Computed values

| crystal | space group | functional | bulk elastic modulus [GPa] |
|---|---|---|---|
| Cu2SnS3 | Cc, No. 9 | r2SCAN | 75 |